compound & system & method & remark & result \\
\hline
isolated neutral Fe–Pb atom pair & lowest electronic state found, head-on collision, by centre-of-mass energy & scalar-relativistic CCSD(T) & not checked against measurements & apsis of the collision at 300 eV 0.898 Å \\
isolated neutral Ca–Re atom pair & lowest electronic state found, head-on collision, by centre-of-mass energy & scalar-relativistic ωB97M-V & not checked against measurements & apsis of the collision at 300 eV 0.844 Å; apsis of the collision at 1000 eV 0.615 Å; apsis of the collision at 3000 eV 0.4373 Å \\
an isolated pair of neutral Li and Se atoms & lowest electronic state found, head-on collision, by centre-of-mass energy & scalar-relativistic CCSD(T) & not checked against measurements & apsis of the collision at 1 eV 1.540 Å; apsis of the collision at 3 eV 1.428 Å; apsis of the collision at 10 eV 1.209 Å; apsis of the collision at 30 eV 0.935 Å; apsis of the collision at 100 eV 0.667 Å; apsis of the collision at 300 eV 0.4676 Å \\
an isolated pair of neutral Os and Bi atoms & lowest electronic state found, head-on collision, by centre-of-mass energy & scalar-relativistic MP2 & not checked against measurements & apsis of the collision at 300 eV 1.053 Å \\